Calculated properties

| crystal | case | method | remark | isotropic ²⁷Al hyperfine coupling a [MHz] | axial ²⁷Al hyperfine coupling b (A∥ = a + 2b) [MHz] |
|---|---|---|---|---|---|
| corundum (aluminum oxide) | substitutional zinc on the aluminum site neighboring substitutional zirconium on the aluminum site (Zn_Al–Zr_Al), charge +1, spin 1/2, about C1 symmetry, nucleus: Al with 6 O at 1.85 to 2.02 Å, 2.02 Å from the atom with the most spin | PBEsol on HSE06 geometries | the isotropic part lacks core polarization | -7.81 | 0.49 |